Computed values

InAs (F-43m) with Ge on 3.12% of the In sites (5.6×10²⁰ cm⁻³) (periodic array of neutral dopants, at the undoped r2SCAN+rVV10 lattice, no spin-orbit coupling) was studied in HSE06 on r2SCAN geometries (remark: not checked against measurements; the sampled k-points may miss some valleys), where its Fermi level above the conduction band edge (undoped host with as many electrons in jellium) equals 1.378 eV.
Within harmonic transition-state theory on RPBE//rev-vdW-DF2, H2* → 2 H* on the Al-terminated (100) surface of RuAl is found to have a log10 of the forward rate constant in s⁻¹ (200 °C) of 0.2, a log10 of the forward rate constant in s⁻¹ (300 °C) of 1.8, a log10 of the forward rate constant in s⁻¹ (400 °C) of 2.9, a log10 of the backward rate constant in s⁻¹ (300 °C, per site at unit coverages) of 1.8 and a log10 of the reaction probability per collision from the gas (300 °C) of -10.3.
the Al adatom on Al/Au-terminated fluorite AuAl2(110) (without surface reconstruction) was studied in r2SCAN (remark: not checked against measurements; this ideal face wouldn't be stable in equilibrium), where its Vineyard attempt frequency (along [-110]) equals 310 THz and its magnitude of the saddle's imaginary frequency (along [-110]) equals 2.1 THz.
a free-standing (010) film of 2 cation layers cut from polar orthorhombic (Pca21) ZrO2 (polar axis c, with 2 H2O taken up on each face per 27 Å² cell) was studied in r2SCAN+rVV10 (remark: not checked against measurements; sensitive to the arrangement of H; the k-mesh can miss a band edge), where its ionisation energy (mean of both faces) equals 7.23 eV, its electron affinity (mean of both faces) equals 2.13 eV and its computed band gap (counting any surface states) equals 5.1 eV.
An F atom (in CF2; bonded to C; one of 2 alike) of reacted CF2 (inserted into a surface Si-Si bond) on Si(100)-(2×1), with one Cl on each dimer atom (coverage 0.85 per nm²) was studied in PBEsol ΔSCF on r2SCAN+rVV10 geometries (remark: not checked against measurements; other products may be lower), where its core-level F 1s binding-energy shift (relative to F bonded to C in gaseous CF2) equals -4.12 eV.
Within r2SCAN, a regular Si-Si bond with added H and OH near the interface of SiO2 on Si(001) (model 2) (located in Si, interface 1 at a distance of 1.9 Å) (remark: one site in one model; a lower structure may be missing; not checked against measurements) is found to have a passivation reaction energy (negative if exothermic) exchanging atoms with H2 molecules and O2 molecules (Fermi level at mid-gap of Si) of -3.37 eV and a passivation reaction energy (negative if exothermic) from H2O (Fermi level at mid-gap of Si) of -0.89 eV.
Within PBEsol, iridium cluster (n = 6) on a bare ZrN(100) substrate (unreacted with the surface) (remark: the same calculation in r2SCAN+rVV10 missed its lab check; the flat form isn't level) is found to have an energy of the heaped or upright form less the flat-lying form of -1.49 eV.
Within r2SCAN on r2SCAN+rVV10 geometries, a surface C atom (bonded to 3 H, and to C of the adsorbate; 1.2 Å below the adsorbate-free surface's top heavy atom) beside reacted tBuCOOH (turned into C6H13O2 (with CH3 from the slab, on Si)) on amorphous SiO2 surface at a coverage of 4.1 Si-CH3 groups per nm² (surface coverage 0.69 nm⁻²) (remark: one small patch, and a learned potential made the glass; other products may be lower) is found to have a Bader charge of C (ground state) of -0.03 e and a Bader charge of C (with the core hole, counting its charge) of -1.14 e.
Within DD-r2SCAN, O on As's site next to interstitial H in zinc-blende GaAs (F-43m) (in its lowest form at each charge) is found to have a relaxation volume (charge 0) of -12.6 Å³, a slope of the formation energy with tensile biaxial strain in the (001) plane (charge 0) of 67 meV/%, a slope of the formation energy with tensile strain under uniaxial stress along [110] (charge 0, minimum over orientations) of -31 meV/% and a slope of the formation energy with tensile strain under uniaxial stress along [110] (charge 0, maximum over orientations) of 97 meV/%.
The point defect Ta_i in 4H-SiC (spin state with total moment 1 μB for defect charge 0 and 0 μB for defect charge -1) was studied in r2SCAN (remark: such values missed their lab check), where its emission width at 0 K (hole capture at charge -1) equals 0.38 eV.
Within PBEsol, Cl solute at the Ir(111)∥bcc-Ta(110) CSL interface (A = 0.77 nm² per solute, coincidence lattice of 6:5 surface meshes, azimuthal rotation 19.5°, Ta strained by 0.8% and -1.3%) (remark: not checked against measurements; an idealized interface, with no sites tried inside the Ta) is found to have a segregation energy from a substitutional site in bulk Ir (negative if bound) (most stable site) of -2.10 eV.
Within HSE06 ΔSCF on r2SCAN geometries, the (Sn_In–v_In) defect complex in InGaZnO4 (P2/m, no. 10) (Ga and Zn ordered in rows, charge -2, on the In site with 6 O at 2.15 to 2.21 Å and the In site with 6 O at 2.17 to 2.23 Å, atom: O with 1 Zn at 1.88 Å and 2 In at 2.06 Å, 2.4 Å from the defect) (remark: such values missed their lab check) is found to have a core-level O 1s binding-energy shift (relative to the same site in the perfect crystal) of -1.61 eV and a core-level O 1s binding-energy shift (relative to the mean over O's sites in the perfect crystal) of -1.85 eV.
a short-circuited thin-film capacitor of (001)-oriented P4mm BaTiO3 contacted by the RuO2 planes of two SrRuO3(001) electrodes (17 cation planes thick, ending in BaO, cubic perovskite SrRuO3 strained to fit the film, abrupt single-domain model, with La in place of all the outermost cations at its top interface, polarized away from the top interface) was studied in RPBE on r2SCAN+rVV10 geometries (remark: not checked against measurements; sensitive to spin; a band edge is near the Fermi level in r2SCAN+rVV10, so carriers may spill into the film; sensitive to spin in the reference capacitor), where its shift of the top interface's electron barrier from the stoichiometric interface's equals -0.59 eV.
An O atom (bonded to 1 In, 1 Ga and 2 Zn; 2.82 Å from the defect) at an O vacancy holding two H (charge +2; as one H on metal and a hydroxyl; the missing O was bonded to 2 In and 2 Ga; nearest metals Ga at 1.8 Å, Ga at 2.2 Å, In at 2.4 Å, In at 2.5 Å and Zn at 3.5 Å) in amorphous In-Ga-Zn oxide (In:Ga:Zn = 4:2:3) was studied in r2SCAN (remark: not checked against measurements; a learned potential made the glass; without the cell's charged background, about 0.2 eV higher per unit of positive charge; with the core hole its sign may differ), where its initial-state O 1s binding-energy shift (relative to its element's mean in the defect-free film) equals 0.07 eV and its initial-state O 1s binding-energy shift (relative to the same atom without the defect) equals 0.20 eV.
the dissociative attachment process e + CuBr2 → Br⁻ + CuBr in the gas phase was studied in r2SCAN-D4//ωB97X-D3(BJ) (remark: not checked against measurements; the double hybrid and the other functionals disagree), where its thermochemical threshold energy at 0 K equals -0.53 eV.
Within RPBE//rev-vdW-DF2, the reaction Al(CH3CH(CH2)CH3)2(EtCp)* → Al(CH3CH(CH2)CH3)(EtCp)* + CH3CH(CH2)CH3* on Al/Ir-terminated IrAl(110) (remark: this method puts whole depositions too far uphill) is found to have a reaction energy (each species adsorbed separately) of -0.74 eV.